compound; system; method; remark; activation barrier (from the adsorbed state) [eV]; transition-state energy (relative to the separated reactants) [eV]; reverse barrier (from the adsorbed products) [eV]; overall barrier (largest rise from any state to a later one, desorption included) [eV]
silicon (100)-(2×1) surface, dimer dangling bonds each saturated by one H; "reaction Si-H* + Si2Cl6 → Si-Si(SiCl3)Cl2* + HCl (ligand exchange on a hydrogen-ended surface; SiCl3 = trichlorosilyl), 1.18 nm² supercell"; rev-vdW-DF2//r2SCAN+rVV10; not checked against measurements; 1.73; 1.27; 0.97; 1.73